First-principles data

crystal; system; functional; remark; internal electric field along the film normal (positive along the polarization) [MV/cm]
shorted metal-ferroelectric-metal structure of Pca2_1 Hf0.5Zr0.5O2(001) with W(110) as top and bottom electrodes; 8 cation planes thick, ordered alloy, bcc W strained to fit the film, single domain, polarization counted from cubic fluorite, with Si in place of all the outermost cations at its top interface, polarized toward the top interface; PBEsol on r2SCAN+rVV10 geometries; not checked against measurements; -1.5